Na6SiO [P-6m2]; SevenNet-l3i5 (machine-learned potential); energy of formation: -0.19 eV/atom
hafnium molybdenum oxide HfMoO5 [I4mm]; DFT (LDA) (remark: doubtful: it includes the strain energy of another functional's geometry); energy of formation: -2.72 eV/atom